Calculated properties

We ran rev-vdW-DF2 on the band of the Si-Sn stretch of SnH3 bonded to Si (mixed with the motion of the slab's own bonds; one mode per cell) at the reacting site after the step SnH4(g) → SnH3* + H* (at the two atoms of one dimer (bare Si and bare Si)) on clean 2×1-reconstructed Si(001) surface (2.4 nm² per periodic cell) (remark: the product may have lower forms; less sure, as it couples to atoms that were held) and found that its harmonic frequency is 367 cm-1. We ran rev-vdW-DF2 on the band of the symmetric C-H stretch of CH3 bonded to N (2 modes per cell) at the reacting site after the step O-H* + SiMe3(NMe2) → O-SiMe2(NMe2)* + CH4 on amorphous SiO2 with 4.1 OH per nm² (1.5 nm² cell) (remark: such values missed their lab check in r2SCAN+rVV10; one small patch, and a learned potential made the glass; the product may have lower forms) and found that its harmonic band position averaged over modes with intensities as weights is 2905 cm-1.